Simulation summary

Calculations on LaHfNO2 (space group Imma, no. 74) (pressure: 2.5 GPa) with DFT (r2SCAN) yield an enthalpy with the Pmma phase taken as zero of -69.46 meV atom⁻¹.